{"formula": "alpha-Al2O3", "sg": "R-3c", "case": "C on Al's site next to La on Al's site, charge -2, spin 1/2, about C1 symmetry, nucleus: O with 4 Al at 1.84 to 1.99 Å, 2.37 Å from the atom with the most spin", "xc": "r2SCAN on HSE06 geometries", "remark": "in a test radical the isotropic part was over 25% off the all-electron value", "a_iso(¹⁷O) [MHz]": -26.0, "A_dip(¹⁷O) (A∥ = A_iso + 2A_dip) [MHz]": -6.37}
{"formula": "monoclinic hafnia", "sg": "P21/c, monoclinic", "case": "W–H defect pair (W(Hf)–H(i)), charge -1, spin 1, about C1 symmetry, nucleus: O with 2 Hf at 2.04 to 2.06 Å and 1 W at 2.18 Å, 2.18 Å from the atom with the most spin", "xc": "PBEsol on HSE06 geometries", "a_iso(¹⁷O) [MHz]": -2.95, "A_dip(¹⁷O) (A∥ = A_iso + 2A_dip) [MHz]": -1.39, "Voronoi spin population of the atom [electrons]": 0.035}
{"formula": "HfZrO4", "sg": "Pc", "case": "Ta on Hf's site next to Y on Zr's site, polar orthorhombic phase, Hf and Zr in alternate (001) planes, charge -1, spin 1/2, about C1 symmetry, nucleus: O with 1 Ta at 2.04 Å, 1 Zr at 2.14 Å and 1 Hf at 2.16 Å, 2.04 Å from the atom with the most spin", "xc": "HSE06 hybrid DFT", "a_iso(¹⁷O) [MHz]": 4.08, "A_dip(¹⁷O) (A∥ = A_iso + 2A_dip) [MHz]": -3.75, "e²qQ/h for ¹⁷O [MHz]": 2.58, "η": 0.22, "Voronoi spin population of the atom [electrons]": 0.040, "Ns↑ − Ns↓ in the atom's PAW sphere [electrons]": -0.001}
{"formula": "tetragonal germania", "case": "Ir-on-Ge substitution, charge 0, spin 1/2, about D2h symmetry, nucleus: O with 2 Ge at 1.88 Å and 1 Ir at 1.94 Å, 1.94 Å from the atom with the most spin, mean of 2 alike", "xc": "PBEsol on HSE06 geometries", "a_iso(¹⁷O) [MHz]": -3.01, "A_dip(¹⁷O) (A∥ = A_iso + 2A_dip) [MHz]": -15.5, "e²qQ/h for ¹⁷O [MHz]": 6.58, "Voronoi spin population of the atom [electrons]": 0.099}